First-principles data

harmonic transition-state theory on RPBE//rev-vdW-DF2 gives CHC(C)O* → CCO* + CH* on Ir(211) a 200 °C forward rate constant, log10(k/s⁻¹) of 4.3, a 300 °C forward rate constant, log10(k/s⁻¹) of 5.9, a 400 °C forward rate constant, log10(k/s⁻¹) of 7.1 and a log10 of the site-normalized backward rate constant in s⁻¹ at unit coverages, 300 °C of 5.0.

harmonic transition-state theory on optB88-vdW//rev-vdW-DF2 gives the reaction Ru(acac)2(CO)2* → Ru(CH3C(O)CHC(CH2)O)(acac)(CO)2* + H* on Ru(0001) precovered with 15.7 Si per nm² (1.59 nm² cell, acac: acetylacetonate) (remark: the same calculation in rev-vdW-DF2 missed its lab check on clean surfaces' barriers; the search may have missed a lower arrangement of the layer; the barrier may be too low, as DFT didn't follow the whole path) a 200 °C forward rate constant, log10(k/s⁻¹) of 6.2, a 300 °C forward rate constant, log10(k/s⁻¹) of 7.2, a 400 °C forward rate constant, log10(k/s⁻¹) of 7.8 and a log10 of the reaction probability per gas-surface collision at 300 °C of -2.4.

harmonic transition-state theory on rev-vdW-DF2 predicts that the loss of one H atom from adsorbed C2H4 to the Al/Co-terminated CoAl(110) surface, leaving CH2CH* and H* (remark: this method missed its lab check on barriers) has a 200 °C forward rate constant, log10(k/s⁻¹) of 11.1, a 300 °C forward rate constant, log10(k/s⁻¹) of 11.5, a 400 °C forward rate constant, log10(k/s⁻¹) of 11.8, a log10 of the site-normalized backward rate constant in s⁻¹ at unit coverages, 300 °C of 8.4 and a log10 of the reaction probability per gas-surface collision at 300 °C of 0.0.

harmonic transition-state theory on optB88-vdW//rev-vdW-DF2 predicts that the elementary step Si2H6* → SiH3SiH2* + H* on the Si-terminated (210) surface of TiSi (cell with b < c < a) (remark: the same calculation in rev-vdW-DF2 missed its lab check on barriers; an adsorbate has partly split; the barrier may be far too high, as the path may not begin at the reactant's lowest pose) has a 200 °C forward rate constant, log10(k/s⁻¹) of 9.5, a 300 °C forward rate constant, log10(k/s⁻¹) of 10.3 and a 400 °C forward rate constant, log10(k/s⁻¹) of 10.8.

harmonic transition-state theory on optB88-vdW//rev-vdW-DF2 predicts that the reaction Mo(cyclo[CCHCHCHCHCH])* → Mo* + cyclo[CCHCHCHCHCH]* on Mo/N-terminated β-Mo2N(001) (remark: the same calculation in rev-vdW-DF2 missed its lab check on barriers) has a 200 °C forward rate constant, log10(k/s⁻¹) of 5.2, a 300 °C forward rate constant, log10(k/s⁻¹) of 6.6, a 400 °C forward rate constant, log10(k/s⁻¹) of 7.6 and a log10 of the site-normalized backward rate constant in s⁻¹ at unit coverages, 300 °C of 7.7.

harmonic transition-state theory on r2SCAN+rVV10//rev-vdW-DF2 predicts that TiI4(ad) + Al(CH3CH(CH2)CH3)3(ad) → TiI3(ad) + Al(CH3CH(CH2)CH3)3I(ad) on Al3Ti(110) (Al-terminated) (remark: the same calculation in rev-vdW-DF2 missed its lab check on barriers; may include the slab's own magnetism) has a base-10 logarithm of the per-site forward rate constant in s⁻¹ at 200 °C and unit coverages of 9.9, a base-10 logarithm of the per-site forward rate constant in s⁻¹ at 300 °C and unit coverages of 10.4, a base-10 logarithm of the per-site forward rate constant in s⁻¹ at 400 °C and unit coverages of 10.8 and a log10 of the site-normalized backward rate constant in s⁻¹ at unit coverages, 300 °C of 10.2.

harmonic transition-state theory on RPBE//rev-vdW-DF2 predicts that the formation of SiCl3* and an adsorbed bromine atom from SiBrCl3* on silicon-terminated C49-type TiSi2(021) (Miller indices for a < c < b) (remark: the saddle is mainly another motion than the bond's breaking; the reactant is unbound in this method, so this means little) has a 200 °C forward rate constant, log10(k/s⁻¹) of 2.2, a 300 °C forward rate constant, log10(k/s⁻¹) of 4.0 and a 400 °C forward rate constant, log10(k/s⁻¹) of 5.3.

harmonic transition-state theory on optB88-vdW//rev-vdW-DF2 predicts that the reaction CHCCHCHCC* + O* → CCCHCHCC* + OH* on Mo(111) (remark: the same calculation in rev-vdW-DF2 missed its lab check on barriers) has a base-10 logarithm of the per-site forward rate constant in s⁻¹ at 200 °C and unit coverages of -0.2, a base-10 logarithm of the per-site forward rate constant in s⁻¹ at 300 °C and unit coverages of 2.1, a base-10 logarithm of the per-site forward rate constant in s⁻¹ at 400 °C and unit coverages of 3.8 and a log10 of the site-normalized backward rate constant in s⁻¹ at unit coverages, 300 °C of 5.1.